DFT results

HSE06 on r2SCAN geometries gives an extra Rh atom in amorphous Zn2SiO4 (Fermi level at mid-gap) (remark: not checked against measurements; a learned potential made the glass) a q of the most stable charge state of 1 e.
HSE06 on r2SCAN geometries predicts that Be_i at the 90° In-core Shockley partial in indium phosphide [F-43m] (Burgers vector 1/6⟨112⟩, line along ⟨110⟩, glide plane (111), core structure: glide set, with the double-period reconstruction, one defect per 16.7 Å of line) (remark: not checked against measurements) has a thermodynamically stable defect charge state at the core, E<sub>F</sub> at 64% of the band gap above the VBM of 2 e and a thermodynamically stable defect charge state in bulk, E<sub>F</sub> at 64% of the band gap above the VBM of 2 e.
r2SCAN+rVV10 on r2SCAN geometries gives the Ir interstitial defect in hydrogenated amorphous silicon nitride with excess Si (SiN:H, 13 at.% H) (E<sub>F</sub> − E<sub>VBM</sub> = E<sub>g</sub>/2) (remark: not checked against measurements; the glass is a bond-switching model; no lower charge was tried) a q of the most stable charge state of -1 e.
r2SCAN+rVV10 on r2SCAN geometries gives an extra Mg atom in amorphous ZrSiO4 (Fermi level at mid-gap) (remark: not checked against measurements; a learned potential made the glass) a q of the most stable charge state of 2 e.
DD-PBE0 on r2SCAN geometries gives an additional tungsten atom in an a-C:H matrix with 36 atomic percent hydrogen (E<sub>F</sub> − E<sub>VBM</sub> = E<sub>g</sub>/2) (remark: not checked against measurements; the glass is a bond-switching model; no lower charge was tried; an electronic state is unsure) a q of the most stable charge state of 0.00 e.
HSE06 on r2SCAN geometries predicts that Ti interstitial at the 90° Shockley partial dislocation in germanium [Fd-3m] (Burgers vector 1/6⟨112⟩, line along ⟨110⟩, glide plane (111), core structure: glide set, with the double-period reconstruction, one defect per 16.1 Å of line) (remark: not checked against measurements; an electronic state is unsure) has a ground-state charge of the core-segregated defect with E<sub>F</sub> at the middle of the band gap of 0.00 e, a most stable charge state in the bulk with the Fermi level at mid-gap of 1 e, a (+1/0) transition level above the bulk valence band maximum for the defect at the dislocation core of 0.10 eV and a charge transition level ε(+2/+1) in the bulk, relative to the VBM of 0.18 eV.
r2SCAN+rVV10 on r2SCAN geometries predicts that a single interstitial Co atom in a-WO<sub>3</sub> (E<sub>F</sub> − E<sub>VBM</sub> = E<sub>g</sub>/2) (remark: not checked against measurements; a learned potential made the glass) has a q of the most stable charge state of 2 e.
r2SCAN+rVV10 on r2SCAN geometries gives a single interstitial Ca atom in a-Ta<sub>3</sub>N<sub>5</sub> (E<sub>F</sub> − E<sub>VBM</sub> = E<sub>g</sub>/2) (remark: not checked against measurements; a learned potential made the glass) a q of the most stable charge state of 2 e.